First-principles data

## laitakarite (Bi4Se3), -4.5% [1-100] uniaxial strain, lateral dimensions fixed
GFN1-xTB (tight binding) results
E_strained − E_unstrained: 25.80 meV per atom
uniaxial stress (+ tensile, − compressive): -6.992 GPa

## Ga2S2Se (Cc), -3% biaxial strain in the (001) plane, other dimensions held
DFT (PBEsol) results
remark: without LO-TO splitting
highest Γ-point phonon frequency: 393 cm-1

## trigonal TlSiS3 (P-31m)
r2SCAN+D3(BJ) results
electron band mass: 0.18 m0

## tetragonal MoNb2Ru3 (P4/mmm)
HSE06 hybrid DFT results
computed band-gap energy: 0.00 eV